We ran DD-PBE0 on HSE06 geometries on Be on Si's site in 3C-SiC (space group F-43m) (3C polytype, charge -1, spin 1/2, about C3v symmetry, nucleus: Si with 4 C at 1.86 to 1.90 Å, 4.87 Å from the atom with the most spin, mean of 3 alike) (remark: the isotropic part lacks core polarization) and found that its isotropic ²⁹Si hyperfine coupling a is -4.99 MHz and its axial ²⁹Si hyperfine coupling b (A∥ = a + 2b) is -1.74 MHz.